Within HISS, O vacancy with 2 added F atoms near the amorphous La₂O₃/amorphous SiO₂ interface (0.5 Å into the a-La₂O₃ from interface 1) (remark: one site in one model; a metastable level in HSE06; the glass itself may hold the carrier; the same calculation in HSE06 missed its lab check) is found to have a transition level above valence band of amorphous La2O3 (0/-1) of 5.31 eV.